fluorinated (1̄11) face of monoclinic-phase HfO₂ carrying 18.3 fluorine atoms per square nanometer, surface O atom (bonded to 3 Hf; 3.3 Å below the adsorbate-free surface's top heavy atom; one of 3 alike) beside intact adsorbed ZrCp(NMe2)3, at a coverage of 0.76/nm²; HSE06 ΔSCF on r2SCAN+rVV10 geometries (remark: its lab check passed, but had no case like this; the surface is metastable, as it has a lower form; partly dissociated, with a bond stretched by over 18%; a bond of the surface opens); O 1s BE (vs. E_vac of the adsorbate-free surface, one-point calibration to experiment): 537.64 eV; O 1s core-level shift with respect to the substrate line: -0.31 eV
SiO₂(101) (α-cristobalite, single SiOH: 4.9 nm⁻²), O atom (in CH5O3Si; bonded to 2 O) of the adsorbed product of the step O-SiH2Me* + O3 → O-SiHMe(OOOH)* (earlier: SiH3Me binds at O-H and loses H as H2), at a coverage of 0.61/nm²; r2SCAN ΔSCF on r2SCAN+rVV10 geometries (remark: its lab check passed, but had no case like this; the product may have lower forms; less sure, as electrons probably drifted into a level that the hole pulls down); O 1s BE (vs. E_vac of the adsorbate-free surface, one-point calibration to experiment): 540.81 eV; O 1s core-level shift with respect to the substrate line: 2.84 eV; O 1s XPS shift due to final-state effects, measured from the substrate's own peak: -0.18 eV
bare wurtzite ZnO(10-10), surface O atom (bonded to 2 Zn, and to Si of the adsorbate; level with the adsorbate-free surface's top heavy atom) beside reacted SiH4 (split into SiH3 (on O) and H (on Zn)), coverage 0.75 per nm²; r2SCAN ΔSCF on r2SCAN+rVV10 geometries (remark: its lab check passed, but had no case like this; other products may be lower); O 1s BE (vs. E_vac of the adsorbate-free surface, one-point calibration to experiment): 536.64 eV; O 1s core-level shift with respect to the substrate line: 1.17 eV; O 1s core-level shift excluding final-state screening, relative to the same line of the substrate: 0.53 eV; O 1s XPS shift due to final-state effects, measured from the substrate's own peak: 0.64 eV